Computed values

C out-diffusion at Si-terminated TaSi₂(10-12), 1.0 C atoms/nm², from its most stable site up to 2.15 Å deep to that on the surface / rev-vdW-DF2 (remark: not checked against measurements) / overall energy barrier without zero-point correction 0.60 eV / zero-point energy (ZPE) contribution to the activation barrier -0.02 eV / frequency prefactor evaluated at 300 °C 7.2e+12 s⁻¹
fluorinated alpha-Al₂O₃(0001), 15.3 F/nm², ligand transfer F* + AlCl(CH3)2 → CH3* + AlFCl(CH3), which hands CH3 to a top Al atom (originally bonded to 3 O and 3 F), 1.37 nm² cell / HSE06-D3(BJ)//r2SCAN+rVV10 (remark: r2SCAN+rVV10 missed its lab check on barriers; a surface atom is also pulled from its site; the product has a lower form) / largest cumulative energy rise from any state to a later one on the reaction and desorption pathway 2.76 eV
Si(111), with one H on each top Si atom, etch step (*Si)SiH2(OH) + H(g) → *Si• + SiH3(OH)(g) (H• breaking the last Si-Si back bond), 1.15 nm² cell / HSE06-D3(BJ)//r2SCAN+rVV10 with a CCSD(T) cluster correction (remark: this method missed its lab check on barriers; a state may be no true minimum; no saddle was found; semilocal DFT tends to lower or remove radicals' barriers) / max(E_later − E_earlier) over all pairs of states on the reaction pathway, desorption included 0.24 eV
O diffusion into the Si-terminated C54-TiSi₂(111) surface, axes a < b < c, 1.5 O atoms/nm², from its most stable site on the surface to that up to 2.15 Å deep / r2SCAN+rVV10 on rescaled rev-vdW-DF2 geometries (remark: not checked against measurements; the clean surface is partly reconstructed) / overall energy barrier without zero-point correction 1.98 eV
inward transport of hydrogen atoms at the (100)-oriented iridium surface, 1.7 H atoms/nm², from its most stable site up to 2.15 Å deep to that 2.15 to 4.3 Å deep / RPBE on rescaled rev-vdW-DF2 geometries (remark: the real surface reconstructs, unlike this one) / overall energy barrier without zero-point correction 0.26 eV
Mo(110) with 0.9 F per nm² on its terrace, etch step *MoF + *F → MoF2(g) (the Mo is an adatom, and takes F from the terrace), 1.12 nm² cell / RPBE//r2SCAN+rVV10 (remark: not checked against measurements; a higher saddle may lie on the way; the open-shell product is less sure) / largest cumulative energy rise from any state to a later one on the reaction and desorption pathway 4.03 eV
inward carbon diffusion at Mo₃Si(110) (Si-terminated), 1.5 C atoms/nm², from its most stable site up to 2.15 Å deep to that 2.15 to 4.3 Å deep / RPBE on rescaled rev-vdW-DF2 geometries (remark: not checked against measurements) / overall energy barrier without zero-point correction 1.65 eV
inward diffusion of O at the Al-terminated γ-TiAl(110) surface, indices of the four-atom cell, 1.5 O atoms/nm², from its most stable site up to 2.15 Å deep to that 2.15 to 5 Å deep / rev-vdW-DF2 (remark: not checked against measurements) / overall energy barrier without zero-point correction 1.42 eV / zero-point energy (ZPE) contribution to the activation barrier -0.03 eV / frequency prefactor evaluated at 300 °C 8.1e+12 s⁻¹
HfO₂(-111) (monoclinic, fluorinated surface, 18.3 F/nm²), ligand transfer F* + AlCl(CH3)2 → Cl* + AlF(CH3)2, which hands Cl to a top Hf atom (originally bonded to 5 F and 3 O; already with 2 Cl in place of as many F; already 2.8 Å from its original site), 1.31 nm² cell / RPBE//r2SCAN+rVV10 (remark: r2SCAN+rVV10 missed its lab check on barriers; no saddle was found; the barrier from the intact adsorbed state is unknown; the starting surface has a lower form; the surface is metastable, as it has a lower form) / largest cumulative energy rise from any state to a later one on the reaction and desorption pathway 0.50 eV
H-covered GaP(001)-2×2, reaction CH3(g) + H* → CH4(g) (abstraction by a radical) at a surface P atom, one H on each dimer, 1.18 nm² cell / rev-vdW-DF2//r2SCAN+rVV10 (remark: r2SCAN+rVV10 missed its lab check on barriers; no saddle was found) / max(Ej − Ei) over all states i and later states j of the reaction path, including the desorbed state 0.15 eV
inward transport of hydrogen atoms at the (110)-oriented rhodium surface, 1.6 H atoms/nm², from its most stable site up to 2.15 Å deep to that 2.15 to 4.3 Å deep / RPBE on rescaled rev-vdW-DF2 geometries / overall energy barrier without zero-point correction 0.40 eV
fluorinated bixbyite In2O3(111), with 3.4 bridging F per nm², etch step *InF + *O + HF(g) + H2O(g) → *InF-F + *O-H + H2O(g) (HF splitting its H-F bond over InF and O, with H2O as the proton's relay), at a site with one In that starts bonded to O at 2.15, O at 2.16, O at 2.20, O at 2.25, O at 2.27 and F at 2.28 Å, 1.78 nm² cell / RPBE//r2SCAN+rVV10 (remark: not checked against measurements; no saddle was found; other bonds change too; the barrier from the intact adsorbed state is unknown; the path is probably at a poor site) / max(E_later − E_earlier) over all pairs of states on the reaction pathway, desorption included 0.26 eV
F-terminated Si₀.₅Ge₀.₅(100)-(2×1) surface with one F per dimer atom, etch step (*Ge)(*GeF)(*Si)SiF → the surface without it + SiF2(g) (SiF2 leaving, with its neighbour's F), at a site where one Si atom starts bonded to F at 1.59, Si at 2.36, Ge at 2.39, Ge at 2.47 Å, 1.22 nm² cell / HSE06-D3(BJ)//r2SCAN+rVV10 (remark: r2SCAN+rVV10 missed its lab check on barriers; for the first to leave a perfect terrace; one random arrangement of the alloy; other bonds change too; the products lie above the transition state; the saddle covers only part of the step; the saddle may be that of another motion) / largest cumulative energy rise from any state to a later one on the reaction and desorption pathway 3.36 eV
α-cristobalite SiO₂(101) with 4.9 single Si-OH groups per nm², reaction O-H* + Zr(NEtMe)4 → O-Zr(NEtMe)3* + HNEtMe (first ligand exchange), 1.63 nm² cell / RPBE//r2SCAN+rVV10 (remark: r2SCAN+rVV10 missed its lab check on barriers; no saddle was found; other bonds change too) / max(Ej − Ei) over all states i and later states j of the reaction path, including the desorbed state 0.00 eV
NiAl(110) with a terrace Br coverage of 4.3 nm⁻², etch step *AlBr + *Br → AlBr2(g) (the Al is an adatom, and takes Br from the terrace), 0.92 nm² cell / RPBE//r2SCAN+rVV10 (remark: not checked against measurements; the open-shell product is less sure) / largest cumulative energy rise from any state to a later one on the reaction and desorption pathway 2.26 eV
hydroxylated m-ZrO₂(001), OH_br density = 7.5 nm⁻² (br = bridging), reaction O-H* + ZrCp(NMe2)3 → O-Zr(C5H5)(NMe2)2* + HNMe2 (first ligand exchange), 1.07 nm² cell / ωB97M-V//r2SCAN+rVV10 (remark: r2SCAN+rVV10 missed its lab check on barriers; includes a rearrangement after desorption) / max(Ej − Ei) over all states i and later states j of the reaction path, including the desorbed state 0.20 eV
outward O diffusion step at the CoSi(100) surface terminated by Co and Si, 1.3 O atoms/nm², from its most stable site up to 2.15 Å deep to that on the surface / BEEF-vdW on rescaled rev-vdW-DF2 geometries (remark: not checked against measurements) / overall energy barrier without zero-point correction 0.31 eV
inward transport of carbon atoms at the (110)-oriented niobium surface, 1.6 C atoms/nm², from its most stable site up to 2.15 Å deep to that 2.15 to 4.3 Å deep / RPBE on rescaled rev-vdW-DF2 geometries / overall energy barrier without zero-point correction 1.68 eV
H diffusion toward the bulk at the tetragonal MoSi₂(112) surface with Si termination, the most weakly bound atom of an adsorbed layer of 9.7 H atoms/nm² (8 per cell), with the others left on the surface, from its most stable site up to 2.15 Å deep to that 2.15 to 4.3 Å deep / r2SCAN+rVV10 on rescaled rev-vdW-DF2 geometries (remark: not checked against measurements) / overall energy barrier without zero-point correction 0.34 eV
inward diffusion of N at the Al-terminated θ-CuAl2(001) surface, 1.4 N atoms/nm², from its most stable site up to 2.15 Å deep to that 2.15 to 5 Å deep / RPBE on rescaled rev-vdW-DF2 geometries (remark: not checked against measurements) / overall energy barrier without zero-point correction 0.77 eV
H out-diffusion at Si-terminated NiSi₂(111), the most weakly bound atom of an adsorbed layer of 9.8 H atoms/nm² (5 per cell), with the others left on the surface, from its most stable site up to 2.58 Å deep to that on the surface / rev-vdW-DF2 (remark: not checked against measurements) / overall energy barrier without zero-point correction 0.26 eV / zero-point energy (ZPE) contribution to the activation barrier -0.01 eV / frequency prefactor evaluated at 300 °C 9.2e+12 s⁻¹
outward diffusion of O at the Ru(0001) surface, the most weakly bound atom of an adsorbed layer of 5.2 O atoms/nm² (3 per cell), with the others left on the surface, from its most stable site up to 2.15 Å deep to that on the surface / r2SCAN+rVV10 on rescaled rev-vdW-DF2 geometries (remark: not checked against measurements) / overall energy barrier without zero-point correction 0.81 eV
inward transport of boron atoms at the (111)-oriented copper surface, 2.0 B atoms/nm², from its most stable site on the surface to that up to 2.15 Å deep / r2SCAN+rVV10 on rescaled rev-vdW-DF2 geometries (remark: not checked against measurements) / overall energy barrier without zero-point correction 0.40 eV
Co(0001) with 1.2 Br/nm² on the terrace, etch step *Co + *Br → CoBr(g) (the Co is an adatom, and takes Br from the terrace), 0.84 nm² cell / r2SCAN+rVV10 (remark: not checked against measurements; the open-shell product is less sure) / largest cumulative energy rise from any state to a later one on the reaction and desorption pathway 4.00 eV
W(110) with 3.5 F/nm² on the terrace, etch step *WF4 + *F → WF5(g) (the W is an adatom, and takes F from the terrace), 1.13 nm² cell / RPBE//r2SCAN+rVV10 (remark: not checked against measurements; the open-shell product is less sure; the reference surface isn't in its lowest form; the surface rearranged as it relaxed) / largest cumulative energy rise from any state to a later one on the reaction and desorption pathway 3.05 eV
inward diffusion of H at the Ru/Si-terminated CsCl-type RuSi(110) surface, 1.4 H atoms/nm², from its most stable site up to 2.15 Å deep to that 2.15 to 4.3 Å deep / rev-vdW-DF2 (remark: not checked against measurements) / overall energy barrier without zero-point correction 0.72 eV / zero-point energy (ZPE) contribution to the activation barrier 0.03 eV / frequency prefactor evaluated at 300 °C 6e+12 s⁻¹
outward C diffusion step at the RhAl(110) surface terminated by Al and Rh, 1.3 C atoms/nm², from its most stable site up to 2.15 Å deep to that on the surface / RPBE on rescaled rev-vdW-DF2 geometries (remark: not checked against measurements; a lower route may have been missed) / overall energy barrier without zero-point correction 0.22 eV
chlorinated rutile TiO₂(110) surface with 2.6 terminal and 2.6 bridging Cl atoms per nm², etch step *TiCl + *O + HF(g) + HF(g) → *TiCl-F + *O-H + HF(g) (HF splitting its H-F bond over TiCl and O, with a second HF as the proton's relay), 1.15 nm² cell / ωB97M-V//r2SCAN+rVV10 (remark: not checked against measurements; includes the strain of a crowded layer; no saddle was found; other bonds change too; sensitive to the slab's thickness; the barrier from the intact adsorbed state is unknown) / largest cumulative energy rise from any state to a later one on the reaction and desorption pathway 0.56 eV
H out-diffusion at Si-terminated CoSi₂(111), 2.0 H atoms/nm², from its most stable site 2.58 to 5.16 Å deep to that up to 2.58 Å deep / rev-vdW-DF2 (remark: not checked against measurements; the thin clean slab is slightly more stable with its upper planes slid) / overall energy barrier without zero-point correction 0.24 eV / zero-point energy (ZPE) contribution to the activation barrier -0.07 eV / frequency prefactor evaluated at 300 °C 1.3e+13 s⁻¹
outward N diffusion step at the NiSi(111) surface terminated by Ni and Si, axes b < a < c, 1.3 N atoms/nm², from its most stable site 2.15 to 4.3 Å deep to that up to 2.15 Å deep / r2SCAN+rVV10 on rescaled rev-vdW-DF2 geometries (remark: not checked against measurements; a whole plane shifted sideways, so it may depend on the slab's size) / overall energy barrier without zero-point correction 1.08 eV
inward sulfur diffusion at RuAl(100) (Al-terminated), 1.4 S atoms/nm², from its most stable site up to 2.15 Å deep to that 2.15 to 4.3 Å deep / RPBE on rescaled rev-vdW-DF2 geometries (remark: not checked against measurements; a host atom moved far off its site; metastable, as a structure with a displaced host atom lies over 1 eV lower; the saddle leads to a state with a displaced host atom) / overall energy barrier without zero-point correction 1.04 eV
Ge(100)-(2×1), with one H on each dimer atom, etch step (*Ge)GeF3 + HCl(g) → *GeH + GeClF3(g) (HCl breaking the last Ge-Ge back bond; once the site has reacted with 2 HF), 1.28 nm² cell / HSE06-D3(BJ)//r2SCAN+rVV10 with a ωB97M-V cluster correction (remark: r2SCAN+rVV10 missed its lab check on barriers; a better way to the gas may need less; other bonds change too) / max(E_later − E_earlier) over all pairs of states on the reaction pathway, desorption included 2.06 eV